[DFT-r2SCAN] intermetallic MgNiBi (space group P4/nmm): real part of the dielectric function at 633 nm = 9.2, imaginary part of the dielectric constant at a wavelength of 633 nm = 10
[DFT-r2SCAN] ScNiCuAl (space group F-43m): CIELAB lightness L* = 75, a* = 0.00, CIELAB b* = 13, chroma (C*ab) = 13
[DFT-r2SCAN] intermetallic LaEuAu2 (space group P21/m): abs(m_spin) on Eu (SOC) = 6.78 μB
[DFT-r2SCAN] intermetallic La2ScZn3 (space group P63/mmc): density of electronic states at εF = 0.91 per eV per atom
[r2SCAN+rVV10] Ra2MnAs2 (radium manganese arsenide) (space group Ibam): volume = 33 Å^3/atom
[DFT-r2SCAN] SrCu2O3 (space group Cmmm): elastic constant C11 = 292 GPa, elastic constant C12 = 144 GPa, elastic constant C13 = 31.8 GPa, elastic constant C22 = 305 GPa, elastic constant C23 = 42.3 GPa, elastic constant C33 = 111 GPa
[DFT-r2SCAN] Mo2S3 (molybdenum sulfide) (space group P21/m): imaginary dielectric function ε2 (interband only) at 0.5 eV = 12, imaginary dielectric function ε2 (interband only) at 0.75 eV = 11, imaginary dielectric function ε2 (interband only) at 1 eV = 9.9, imaginary dielectric function ε2 (interband only) at 1.25 eV = 11, imaginary dielectric function ε2 (interband only) at 1.5 eV = 10, imaginary dielectric function ε2 (interband only) at 2 eV = 11
[DFT-r2SCAN] Ti6RhAs2 (titanium rhodium arsenide) (space group P-62m): density of electronic states at εF = 0.78 per eV per atom
[DFT-r2SCAN] intermetallic PdPt3Zn4 (space group I4/mmm): unsigned quadrupole coupling constant (QCC) of Zn = 6.32 MHz, highest Zn NQR frequency = 1.82 MHz
[DFT-HSE06] LiY3SiS7 (space group P63): theoretical Eg = 3.2 eV
[DFT-HSE06] FrNd(SO4)2 (space group P-3) (remark: 4f levels left out): theoretical smallest valence-to-conduction band separation at the same k-point = 7.13 eV, theoretical band gap with SOC = 7.07 eV, theoretical min. direct gap (incl. SOC) = 7.07 eV
[DFT-r2SCAN] intermetallic La2RuAu (space group P4/mmm): PDOS(EF) of lanthanum 5d orbitals per eV per atom of La = 0.69, PDOS(EF) of lanthanum 4f orbitals per eV per atom of La = 0.095, PDOS(EF) of ruthenium 4d orbitals per eV per atom of Ru = 0.82, PDOS(EF) of gold 5d orbitals per eV per atom of Au = 0.063
[DFT-r2SCAN] intermetallic Fe3Ga2 (space group R-3m): Bader partial charge averaged over Fe sites = -0.02 e, Bader partial charge averaged over Ga sites = 0.04 e
[r2SCAN+rVV10] Cs4HgP2S8 (space group P-1): m*h (11° off [110]) = 1.7 m₀, m*h (10° off [1−10]) = 2.7 m₀, hole effective mass mh* at 7° from [001] = 5.9 m₀
[DFT-r2SCAN] intermetallic TiFe4Al (space group F-43m): bulk modulus B0 = 155 GPa
[DFT-r2SCAN] Fr2LuAgF6 (francium lutetium silver fluoride) (space group Fm-3m): energy above hull (E_hull) = 0.0 meV per atom, density = 7.12 g/cm^3, formation energy with SOC = -3.170 eV atom⁻¹